{"formula": "cyclic C(CCH3)CHCH(O)CHCH adsorbed on the Ru(10-11) surface", "xc": "r2SCAN+rVV10//rev-vdW-DF2", "remark": "the same calculation in rev-vdW-DF2 missed its lab check", "E_form (ref. CH4(g), H2O(g), H2(g)) [eV]": 5.94}